isolated Co adatom on Cu(100) with 25% Bi in the top layer; RPBE (remark: not checked against measurements; the adatom is metastable, as it's lower once it enters or rearranges the surface; the added element's arrangement is assumed); hopping diffusion barrier in the easiest direction: 0.386 eV; barrier for exchange with a surface atom: 0.074 eV
a single Ge adatom on Si(100)-(2×1), with one H on each dimer atom; r2SCAN+rVV10 (remark: this method missed its lab check on barriers); hopping diffusion barrier in the easiest direction: 1.155 eV; hopping diffusion barrier in the second easiest direction: 1.299 eV
isolated Co adatom on Al(111) with 25% Bi in the top layer; r2SCAN+rVV10 (remark: not checked against measurements; the search for paths was incomplete; a lower route may have been missed; the adatom is metastable, as it's lower once it enters or rearranges the surface; the adatom is partly embedded, or the surface buckles under it; the added element's arrangement is assumed); hopping diffusion barrier in the easiest direction: 0.498 eV; barrier for exchange with a surface atom: 0.157 eV
V adatom on Rh(111); PBEsol (remark: the same calculation in r2SCAN+rVV10 missed its lab check on barriers); hopping diffusion barrier in the easiest direction: 0.405 eV